Simulation summary

* rhombohedral TiVCSi in #160: r2SCAN+D3(BJ) (remark: doubtful: it includes the strain energy of another functional's geometry) formation energy per atom -0.64 eV atom⁻¹
* trigonal Na$_{2}$CuBr$_{3}$ in #164: AM05 (remark: doubtful: it includes the strain energy of another functional's geometry) formation energy per atom -1.04 eV atom⁻¹
* tetragonal Ba$_{2}$MnMoO$_{6}$ in #123: PW91 (remark: doubtful: it includes the strain energy of another functional's geometry) formation energy per atom -2.50 eV atom⁻¹
* rhombohedral Ag$_{3}$AsO$_{3}$ in #161: AM05 (remark: doubtful: it includes the strain energy of another functional's geometry) formation energy per atom -0.45 eV atom⁻¹
* VPt3S8 in P2/m: DFT (PBE) (remark: doubtful: it includes the strain energy of another functional's geometry) formation energy per atom -0.39 eV atom⁻¹
* trigonal HfWN$_{2}$ in #156: DFT (PBEsol) (remark: doubtful) formation energy per atom -0.77 eV atom⁻¹
* L10 TiGa in P4/mmm: r2SCAN meta-GGA (remark: doubtful: it includes the strain energy of another functional's geometry) formation energy per atom -0.53 eV atom⁻¹
* Cu3AgI4 in P-43m: PBE+D3(BJ) (remark: doubtful: it includes the strain energy of another functional's geometry) formation energy per atom -0.30 eV atom⁻¹
* monoclinic NbPtSe$_{2}$Te$_{2}$ in #10: rSCAN (remark: doubtful: it includes the strain energy of another functional's geometry) formation energy per atom -0.42 eV atom⁻¹
* HfSi3C2Ge2 in Pm: LAK (remark: doubtful: it includes the strain energy of another functional's geometry) formation energy per atom 0.14 eV atom⁻¹
* cubic Ta$_{4}$FeS$_{8}$ in #216: WC (remark: doubtful: it includes the strain energy of another functional's geometry) formation energy per atom -1.05 eV atom⁻¹
* RhPt in R-3m: DFT (PBE) formation energy per atom 0.00 eV atom⁻¹
* orthorhombic Zr$_{2}$WVO$_{8}$ in #65: optB88-vdW (remark: doubtful: it includes the strain energy of another functional's geometry) formation energy per atom -3.02 eV atom⁻¹
* trigonal HfTiTaN$_{3}$ in #156: LAK (remark: doubtful: it includes the strain energy of another functional's geometry) formation energy per atom -1.45 eV atom⁻¹
* L10 manganese aluminum: DFT (PBEsol) formation energy per atom -0.24 eV atom⁻¹; vs observed: MnAl (phase not stated): formation enthalpy -43.4 kJ/mol
* Sn5GeSi4 in Imm2: WC (remark: doubtful: it includes the strain energy of another functional's geometry) formation energy per atom 0.11 eV atom⁻¹
* MgPb3Se2Te2 in P3m1: DFT (PBEsol) formation energy per atom -0.39 eV atom⁻¹
* cubic TiNbCo$_{4}$ in #216: vdW-DF-cx (remark: doubtful: it includes the strain energy of another functional's geometry) formation energy per atom -0.27 eV atom⁻¹
* rhombohedral ScAlGa$_{2}$N$_{4}$ in #160: DFT (PBE) formation energy per atom -0.73 eV atom⁻¹
* monoclinic CrPdOSe in #8: LAK (remark: doubtful: it includes the strain energy of another functional's geometry) formation energy per atom -0.76 eV atom⁻¹
* Sc2GaAlO6 in R3: DFT-LDA formation energy per atom -3.35 eV atom⁻¹
* MoPI in P-6m2: DFT-LDA (remark: doubtful: it includes the strain energy of another functional's geometry) formation energy per atom 0.03 eV atom⁻¹
* monoclinic PdIn$_{4}$ in #12: PET-OMat-S (machine-learned potential) formation energy per atom -0.15 eV atom⁻¹
* monoclinic Y$_{2}$Sc$_{3}$N$_{5}$ in #12: MACE-MPA-0 (machine-learned potential) formation energy per atom -1.82 eV atom⁻¹